Within r²SCAN, RbCuNiF6 (F-43m) is found to have a site magnetic moment (max.) of 1.44 μB and a saturation magnetization of 0.00 T.
trigonal Ag15Ni2O3 (P-3m1) was studied in GGA-PBEsol, where its ρ_calc equals 10.01 g/cm3 and its Fermi-level density of states equals 0.37 per eV per atom.